DFT results

- SrLaFeMoO6 (P21/m), element: Mo: PBEsol+U+V average Hubbard interaction ⟨U⟩ by the linear-response (LR) method 4.59 eV, metal–ligand Hubbard ⟨V⟩ (LR) 1.09 eV, d character of the VBM (PBEsol+U+V) 49 %
- Y2CuMnO5 (Pmn21), element: Mn: PBEsol+U+V average Hubbard interaction ⟨U⟩ by the linear-response (LR) method 7.00 eV, metal–ligand Hubbard ⟨V⟩ (LR) 1.16 eV, d character of the VBM (PBEsol+U+V) 76 %